Calculated properties

Task: estimate the HSE06-D3(BJ)//r2SCAN+rVV10 result for the etch step (*O)SiF3 + COF2(g) → *OCOF + SiF4(g) (COF2 breaking the last Si-O back bond; once the site has reacted with 1 HF) on (0001)-oriented α-quartz (SiO2) with 9.7 × 10¹⁴ geminal surface hydroxyls per cm² (in-plane cell area of 1.44 nm²).
Answer: calculated electronic band gap of the thin slab prior to the step, with surface states included 7.45 eV, E_HOMO (slab, before reaction, vs. vacuum) -9.12 eV, pre-reaction lowest unoccupied energy level of the slab with respect to vacuum -1.66 eV, calculated band gap of the thin slab at the transition state, including surface states 7.30 eV, calculated electronic band gap of the thin slab model at the end of the step, including surface states, with any evolved gas removed 7.43 eV and position of the slab's highest occupied electronic level after the step and loss of any gaseous product (vacuum level set to zero) -9.10 eV

Task: estimate the HSE06-D3(BJ)//r2SCAN+rVV10 result for the etch step F2(g) → F (on a further Si and a further Si) + F (on the site's neighbour Si), with the surface's Si-Si parted (the first reaction of F2 near the C-Si back bond of (*Si)2(*SiF)CF; C in place of the reacting Si atom) on Si(100)-(2×1), with one F on each dimer atom (1.18 nm² cell) (remark: its k-points omit Γ, so the gap may be too wide).
Answer: calculated electronic band gap of the thin slab prior to the step, with surface states included 1.84 eV, E_HOMO (slab, before reaction, vs. vacuum) -7.14 eV, pre-reaction lowest unoccupied energy level of the slab with respect to vacuum -5.30 eV, calculated band gap of the thin slab at the transition state, including surface states 1.56 eV and calculated electronic band gap of the product-adsorbed thin slab, with surface states included 1.73 eV

Task: estimate the r2SCAN+rVV10 result for the etch step (*N)2SiF2 + HF(g) → (*N)SiF3 + *NH (HF breaking the Si-N back bond, with a neighbouring group of the surface as the proton's relay; once the site has reacted with 1 HF; the site also has a dative bond to *NH) on amorphous Si3N4 with 4.3 NH2 and 4.3 NH per nm² (at the Si that starts bonded to F at 1.64, F at 1.68, N at 1.86, N at 1.96 and N at 1.97 Å, whose 1.86 Å bond breaks, 1.16 nm² cell) (remark: its edge-sharing tetrahedra may be unusually reactive; one patch of a glass that a learned potential made; one site of one small amorphous model; other bonds change too; the surface is metastable, as it has a lower form).
Answer: calculated electronic band gap of the product-adsorbed thin slab, with surface states included 4.05 eV